1. tetragonal La2Rh4AlGe3 (#115), neutral Rh vacancy (site 3 of 3), 30-atom cell: HISS density of states within about 0.4 eV of the Fermi energy 0.423 states/eV per atom
2. rhombohedral Mg5Ni3O8 (#166), neutral Mg vacancy (site 1 of 3), 32-atom cell, from the pure elements: vdW-DF-C09 (remark: doubtful: it includes the strain energy of another functional's geometry) defect formation energy 6.21 eV
3. rhombohedral Cd2Zn3SSe4 (#160): DFT (r2SCAN) unit cell dimension a 4.092 Å, length of lattice vector c 50.50 Å
4. triclinic Mg2AsP7 (#1): PET-OMat-S (machine-learned potential) bulk modulus B0 53 GPa
5. monoclinic Pt2Ni3CuAl6 (#8), substitutional Ag impurity at the Pt site (next to 8 Al, 1 Cu, 4 Ni and 1 Pt), 1 in 6: OFR2 density of states within about 0.4 eV of the Fermi energy 0.299 states/eV per atom
6. ScTa2Ru (Immm), (100) surface, 9.5 Å film: MACE-MPA-0 (machine-learned potential) surface energy γ 2.34 J m-2
7. tetragonal Zr3Ag5 (#123): DFT (PBEsol) lowest ω_opt(Γ) (< 0 if imaginary) 66.11 cm⁻¹
8. monoclinic MgPb3S3Se (#8): MACE-MPA-0 (machine-learned potential) bulk modulus B0 44 GPa
9. NiCu8Al3 (C2), Au substituting for Cu (site 5 of 5), 1 in 32: DFT (PBEsol) substitution energy -0.08 eV
10. Mg2Sc3Pd4, film with its surfaces parallel to the (0001) planes, about 9 Å thick (on the ordered crystal's own axes), with Hf for the outermost Sc: hybrid DFT (HSE06) density of states within about 0.2 eV of the Fermi energy 0.667 states/eV per atom
11. Mo4Cr5 (I4/mmm), (110) surface, 6.3 Å film: DFT (r2SCAN) E_vac − EF 4.79 eV
12. tetragonal CuGa5 (#140), neutral native Cu interstitial, 24-atom cell: WC density of states within about 0.4 eV of the Fermi energy 0.337 states/eV per atom